Computed values

Compound & Space group & System & Method & Remark & Surface energy [J/m2] \\
\hline
Pt$_{4}$NiAg(110) slab & P4/mmm, tetragonal & 5.8 Å thick film & DFT (r2SCAN) & doubtful: it includes the strain energy of another functional's geometry & 2.01 \\
CsK$_{2}$AsO$_{4}$(100) slab & I-42m, tetragonal & 9.6 Å thick film & DFT (PBEsol) & - & 0.35 \\
Mg$_{4}$Pt$_{2}$InAl(11-20) slab & P-6m2, hexagonal & 9.0 Å thick film & DFT (r2SCAN) & - & 1.07 \\
BaFeCoP$_{2}$(100) slab & I-4m2, tetragonal & 5.6 Å thick film & DFT (r2SCAN) & doubtful & 1.36 \\
TaIr$_{8}$(100) slab & I4/mmm, tetragonal & 8.2 Å thick film & BLYP & doubtful: it includes the strain energy of another functional's geometry & 2.39 \\
MgPbSSe(11-20) slab & P-6m2, hexagonal & 8.0 Å thick film & DFT (LDA) & doubtful: it includes the strain energy of another functional's geometry & 0.56 \\
SrAgBiSe$_{3}$(010) slab & P2$_{1}$/m, monoclinic & 10.4 Å thick film & HISS+SOC & doubtful: it includes the strain energy of another functional's geometry & 0.35 \\
SrY$_{4}$In$_{5}$(110) slab & P4/mmm, tetragonal & 5.3 Å thick film & HISS & doubtful: it includes the strain energy of another functional's geometry & 0.83 \\
BaCaZn(100) slab & I4mm, tetragonal & 13.5 Å thick film & DFT (r2SCAN) & - & 0.60 \\
MgPt$_{2}$Zn$_{2}$Ga$_{2}$(11-20) slab & R-3m, rhombohedral & 8.6 Å thick film & DFT (r2SCAN) & - & 1.15 \\
InGaAsSb(11-20) slab & P3m1, trigonal & 4.3 Å thick film & optB88-vdW & doubtful: it includes the strain energy of another functional's geometry & 0.47 \\
Ba5Sb4 & Cmce & (001) surface, 13.5 Å film & PET-OMat-S+D3(BJ) (machine-learned potential) & - & 0.51 \\
Cu$_{3}$Sn(11-20) slab & P6$_{3}$/mmc, hexagonal & 13.7 Å thick film & hybrid DFT (HSE06) & doubtful: it includes the strain energy of another functional's geometry & 1.14 \\
PtAg2Cu4 & R3m & (11-20) surface, 4.1 Å film & MACE-MPA-0 (machine-learned potential) & - & 1.27 \\
Ba2LaRh & P4/nmm & (101) surface, 8.0 Å film & PET-MAD-S 1.6 (machine-learned potential) & - & 0.52 \\
Ti3Ru & Immm & (100) surface, 9.2 Å film & optB88-vdW & doubtful: it includes the strain energy of another functional's geometry & 2.55 \\
Ti$_{2}$CoIn(100) slab & C2/m, monoclinic & 12.3 Å thick film & HSEsol & doubtful: it includes the strain energy of another functional's geometry & 1.86 \\
Ir$_{4}$RhAl$_{5}$(110) slab & P4/mmm, tetragonal & 4.2 Å thick film & DFT (PBEsol) & - & 2.39 \\
Fe3Ni8 & C2/m & (001) surface, 8.6 Å film & DFT (PBEsol) & - & 2.94 \\
Mo4Cr3 & I4/mmm & (100) surface, 6.0 Å film & DFT (r2SCAN) & - & 3.37 \\
MoPd2 & Cmcm & (100) surface, 4.1 Å film & DFT (r2SCAN) & - & 2.33 \\
HgSnSe(11-20) slab & P3m1, trigonal & 10.3 Å thick film & hybrid DFT (HSE06) & - & 0.10 \\
Ti$_{2}$Nb$_{2}$CN$_{3}$(110) slab & P4mm, tetragonal & 8.7 Å thick film & r²SCAN+rVV10 & - & 1.68 \\
TbGa$_{2}$(11-20) slab & P6/mmm, hexagonal & 4.2 Å thick film & DFT (r2SCAN) & doubtful: the cell isn't fully relaxed & 1.33 \\